Computed values

MS-PBEl predicts that Ba2O2Te in C2/m has a formation energy per atom of -1.83 eV/atom.